Simulation summary

| Compound | Symmetry | System | Functional | Work function [eV] |
|---|---|---|---|---|
| Ti3Ru2Pt | P4/mmm | (110) surface, 4.4 Å film | vdW-DF2 | 4.54 |
| tetragonal Pd4Cu5 | I4/mmm, tetragonal | (110) face, 17.0 Å thick film | r2SCAN meta-GGA | 4.79 |
| ScNbPt2Sn2 | Pmn21 | (100) surface, 6.6 Å film | r2SCAN meta-GGA | 4.22 |
| orthorhombic Y3Ni2Si2 | Immm, orthorhombic | (010) face, 10.1 Å thick film | HISS | 3.70 |
| ZrPd2In | Fm-3m | (110) surface, 6.9 Å film | HSE06 hybrid DFT | 3.90 |
| monoclinic LaN2 | C2/c, monoclinic | (010) face, 6.1 Å thick film | r2SCAN+SOC | 2.24 |
| MgAgBi | F-43m | (110) surface, 11.7 Å film | r2SCAN meta-GGA | 4.07 |
| tetragonal TiVAs | P4/nmm, tetragonal | (100) face, 7.1 Å thick film | MS0 | 3.94 |
| Y6C2NTe3 | - | (010) thin film, ~11 Å slab cut parallel to {11-20} of the hexagonal parent structure, with Se occupying the outermost Te sites | r2SCAN meta-GGA | 2.98 |
| tetragonal HfTi2Al4 | I4/mmm, tetragonal | (101) face, 4.1 Å thick film | HSE06 hybrid DFT | 4.36 |
| Nb8In | I4/mmm | (100) surface, 19.7 Å film | GGA-PBEsol | 3.98 |
| LaIrRhSnP | P4/nmm | (100) surface, 4.1 Å film | DFT-LDA | 4.30 |
| AuCu3-type YTl3 | - | (111) face, 10.8 Å thick film | r2SCAN meta-GGA | 3.79 |
| tetragonal AuSn5P4 | I4/mmm, tetragonal | (100) face, 3.9 Å thick film | DFT-LDA | 4.81 |
| AgIn5 | - | (010) thin film, roughly 13 angstroms thick | WC | 4.24 |
| C54 TiGe2 | Fddd | (010) surface, 10.7 Å film | WC | 4.62 |
| Sc3Zr | - | (0001) thin film, t ≈ 8 Å, outermost Sc atoms replaced with Lu | MGGAC | 4.03 |
| tetragonal TiTa8 | I4/mmm, tetragonal | (100) face, 19.6 Å thick film | GGA-PBEsol | 3.93 |
| Au5In2 | C2/c | (001) surface, 3.8 Å film | r2SCAN meta-GGA | 3.81 |
| YPdBC | - | (100) film, about 9 Å thick (on the ordered crystal's own axes), with Cu for the outermost Pd | OFR2 | 3.39 |
| orthorhombic NbW | Amm2, orthorhombic | (110) face, 7.8 Å thick film | r2SCAN meta-GGA | 3.92 |
| orthorhombic YAsTe | Pnma, orthorhombic | (001) face, 6.0 Å thick film | GGA-PBEsol | 4.34 |
| hexagonal Pt2Te | P63/mmc, hexagonal | (0001) face, 8.7 Å thick film | r2SCAN+SOC | 5.00 |
| rhombohedral In3Se | R-3m, rhombohedral | (10-10) face, 6.8 Å thick film | HISS | 4.05 |